First-principles data

Task: estimate the r²SCAN+SOC result for holes in RuSbP (space group Pmn21) (remark: The undoped crystal's own electrons and holes change the coefficient by 10 μV/K or more up to 10¹⁸ per cm³ at 300 K, up to 10²⁰ at 600 K and up to 10²⁰ at 900 K, and the second set's often at heavier doping and lower temperature too. Those values hang on the gap, and on giving electrons and holes the same relaxation time. r2SCAN usually makes a gap too narrow. HSE06 gives these bands a gap of 0.61 eV).
Answer: S at carrier concentration 1e+18 cm⁻³ and T = 900 K 1 uV/K, S at carrier concentration 1e+19 cm⁻³ and T = 900 K 26 uV/K, S at carrier concentration 1e+20 cm⁻³ and T = 900 K 193 uV/K and S at carrier concentration 1e+21 cm⁻³ and T = 900 K 173 uV/K

Q: What does r²SCAN+rVV10 give for BiCdSe2I (space group C2/m) (remark: without LO-TO splitting)?
A: The highest Γ-point phonon frequency is 193 cm-1.